Crystal; Space group; Case; Functional; Electronic DOS in a window of about ±0.4 eV centered on the Fermi energy [states/eV per atom]
trigonal Hf6IrSb2; P31m; In_Sb, substitution level 1/6; HSE06 hybrid DFT; 0.509